DFT results

compound; system; method; remark; result
otherwise clean Si(001)-2×1, strained by +3.0% in its plane; "reaction SiH2Cl* → SiHCl* + H* (decomposition of an adsorbed fragment; the group's H moves to a surface Si atom that is three or more bonds from its site, and its Si atom bonds to a surface Si atom that is two bonds from its site) at the two atoms of one dimer (Si-SiH2Cl and Si-Cl), 2.51 nm² cell"; transition-state theory on HSE06-D3(BJ)//r²SCAN+rVV10; "r2SCAN+rVV10 missed its lab check on barriers; a bare dimer is flat rather than buckled in some state; a lower path may exist; on this stretched face a flat dimer may be lower"; "base-10 logarithm of the barrier-crossing rate constant in s⁻¹ at 400 °C 2.6; base-10 logarithm of the barrier-crossing rate constant in s⁻¹ at 600 °C 5.0; base-10 logarithm of the barrier-crossing rate constant in s⁻¹ at 800 °C 6.6; base-10 logarithm of the barrier-crossing rate constant in s⁻¹ at 1000 °C 7.6"
α-cristobalite SiO2(101) with single silanols (one OH per surface Si) at 4.9 per nm²; "reaction O-SiH2(NEt2)* → O-SiH2(NHEt)* + CH2=CH2 (alkene elimination; following O-H* + SiH2(NEt2)2 → O-SiH2(NEt2)* + HNEt2; the grafted Si is bonded to one O of the surface), 1.63 nm² cell"; transition-state theory on rev-vdW-DF2//r²SCAN+rVV10; not checked against measurements; "base-10 logarithm of the barrier-crossing rate constant in s⁻¹ at 100 °C -11.6; base-10 logarithm of the barrier-crossing rate constant in s⁻¹ at 200 °C -6.4; base-10 logarithm of the barrier-crossing rate constant in s⁻¹ at 300 °C -3.0; base-10 logarithm of the barrier-crossing rate constant in s⁻¹ at 400 °C -0.6"